Simulation summary

crystal; space group; functional; net magnetization [Bohr magnetons per atom]
NaTh2Se6 (sodium thorium selenide); Pmm2, no. 25; r2SCAN+rVV10; 0.00
sodium hydrosulfide; Cmc21, no. 36; r2SCAN+rVV10; 0.00
InSiHSe4; P21; r2SCAN+rVV10; 0.00
NaLi4AuO4 (sodium lithium gold oxide); C2/m, no. 12; r2SCAN+rVV10; 0.00
NaLiTe; P63mc; r2SCAN+rVV10; 0.00
CuGeHLa; P-3m1, no. 164; r2SCAN; 0.00
Ag3AsI6; C2/m, no. 12; r2SCAN+rVV10; 0.00
intermetallic LiBi2; P4/mmm, no. 123; r2SCAN+rVV10; 0.00
intermetallic ZrTc2; I4/mmm, no. 139; r2SCAN; 0.00
ZrCuGe; I4/mmm; r2SCAN; 0.00
Nb2Sb3O8(BO3); P-1; r2SCAN; 0.00
intermetallic LiTi2Mo; Fm-3m, no. 225; r2SCAN; 0.00
ScTiN2 (scandium titanium nitride); Fd-3m, no. 227; r2SCAN; 0.00
intermetallic CsAuHg; P-6m2, no. 187; optB86b-vdW; 0.00
Li2TeCl6; P-31m; r2SCAN; 0.00
Br2NbSe2; C2/m, no. 12; optB86b-vdW; 0.00